First-principles data

| Compound | Symmetry | Method | Energy above the convex hull [meV atom⁻¹] | Cohesive energy Ec [eV per atom] | Volumetric mass density [g/cm³] |
|---|---|---|---|---|---|
| Rb3InSi5O12(OH)2 | Cc | r2SCAN meta-GGA | 0.0 | 5.46 | 3.43 |